| Formula | Functional | Shortest Si–Ta bond length between adsorbate and surface [angstrom] | Shortest Si-Si bond length at the adsorbate/surface interface [angstrom] | Shortest H–Ta bond length between adsorbate and surface [angstrom] | Shortest C–Si bond length between adsorbate and surface [angstrom] | Shortest C–Ta bond length between adsorbate and surface [angstrom] | max. Si-H bond length (adsorbate) [angstrom] |
|---|---|---|---|---|---|---|---|
| cyclic surface species [CH(SiH2)CHCHCHCH] on the Si termination of TaSi2(10-12) | rev-vdW-DF2 | 2.67 | 2.72 | 1.93 | 1.93 | 2.78 | 1.64 |